## Ni$_{3}$Sn$_{2}$Sb$_{2}$ (C2/m), -1% biaxial strain in the (001) plane
GGA-PBE results
longest distance from Sn to its first shell of neighbours: 2.958 Å
strain normal to the (001) plane: 0.993 %

## SnSi3O8 (C2/m), +2% uniaxial strain along [010]
GGA-PBE results
longest distance from Sn to its first shell of neighbours: 2.058 Å
mean transverse strain: -0.661 %

## ε-Ag$_{3}$Sn (Pmmn), -0.8% uniaxial strain along [001]
GGA-PBE results
longest distance from Sn to its first shell of neighbours: 3.060 Å
mean transverse strain: 0.322 %

## Ba$_{2}$TiSnO$_{6}$ (Pmm2)
GGA-PBE results
longest distance from Sn to its first shell of neighbours: 2.116 Å

## Co$_{3}$Ni$_{3}$Sn$_{4}$TeS$_{3}$ (Cm), -1.6% uniaxial strain along [010]
GGA-PBEsol results
longest distance from Sn to its first shell of neighbours: 3.299 Å
mean transverse strain: 0.465 %

## SnSiO$_{4}$ (Cmmm)
GGA-PBEsol results
longest distance from Sn to its first shell of neighbours: 2.079 Å

## SnReSe$_{2}$Te$_{2}$ (Pm), at 3 GPa
r2SCAN+rVV10 results
longest distance from Sn to its first shell of neighbours: 3.027 Å
change in volume: -6.657 %

## HfSn$_{3}$S$_{8}$ (P2/m), +1% biaxial strain in the (001) plane
PBE+D3(BJ) results
longest distance from Sn to its first shell of neighbours: 2.630 Å
strain normal to the (001) plane: -0.760 %

## SnGe$_{7}$Se$_{8}$ (Cm), +2% uniaxial strain along [100]
rev-vdW-DF2 results
longest distance from Sn to its first shell of neighbours: 2.814 Å
mean transverse strain: -0.552 %

## SnGeSi$_{2}$O$_{8}$ (Pm), +1.6% uniaxial strain along [001]
r²SCAN results
longest distance from Sn to its first shell of neighbours: 2.094 Å
mean transverse strain: -0.533 %

## Cu$_{2}$NiSn (Amm2), -2% biaxial strain in the (001) plane
GGA-PBEsol results
longest distance from Sn to its first shell of neighbours: 2.733 Å
strain normal to the (001) plane: 2.424 %

## SnGe$_{5}$ (C2/m), -1% biaxial strain in the (001) plane
GGA-PBE results
longest distance from Sn to its first shell of neighbours: 2.676 Å
strain normal to the (001) plane: 0.709 %

## Si$_{4}$GeC$_{2}$Sn (Pm), +3% biaxial strain in the (100) plane
GGA-PBEsol results
longest distance from Sn to its first shell of neighbours: 2.227 Å

## Sn$_{7}$Si$_{3}$ (Imm2), -1% biaxial strain in the (001) plane
GGA-PBEsol results
longest distance from Sn to its first shell of neighbours: 3.223 Å
strain normal to the (001) plane: 1.204 %

## Sn$_{3}$SiGe$_{4}$ (Cm), -0.5% biaxial strain in the (001) plane
GGA-PBE results
longest distance from Sn to its first shell of neighbours: 2.802 Å
strain normal to the (001) plane: 0.339 %

## SnMgO$_{2}$ (P2$_{1}$/m), -1% biaxial strain in the (001) plane
GGA-PBEsol results
longest distance from Sn to its first shell of neighbours: 2.270 Å
strain normal to the (001) plane: 0.636 %

## SnSi$_{3}$ (Fmm2), +3% uniaxial strain along [001]
GGA-PBEsol results
longest distance from Sn to its first shell of neighbours: 2.635 Å
mean transverse strain: -0.931 %

## beta-SnSe (Cmcm), +1.6% uniaxial strain along [001]
rev-vdW-DF2 results
longest distance from Sn to its first shell of neighbours: 3.036 Å
mean transverse strain: -0.465 %

## PdSn4 (Ccce), -0.5% uniaxial strain along [001]
r²SCAN results
longest distance from Sn to its first shell of neighbours: 2.808 Å
mean transverse strain: 0.151 %

## SnGeO$_{2}$ (Cmc2$_{1}$)
rev-vdW-DF2 results
longest distance from Sn to its first shell of neighbours: 2.472 Å

## Sn$_{2}$ZnO$_{3}$ (Cmm2), at 9 GPa
r2SCAN+D3(BJ) results
longest distance from Sn to its first shell of neighbours: 2.161 Å
change in volume: -16.47 %

## CdZnSnO4 (Pmma), +1.6% biaxial strain in the (001) plane
GGA-PBE results
longest distance from Sn to its first shell of neighbours: 2.194 Å
strain normal to the (001) plane: -1.794 %

## Sn$_{2}$SiGeO$_{8}$ (Pmmm), +1% uniaxial strain along [100]
r²SCAN results
longest distance from Sn to its first shell of neighbours: 2.062 Å
mean transverse strain: -0.345 %

## Sn$_{3}$SiO$_{8}$ (Cmmm), at 20 GPa
GGA-PBE results
longest distance from Sn to its first shell of neighbours: 2.063 Å
change in volume: -8.076 %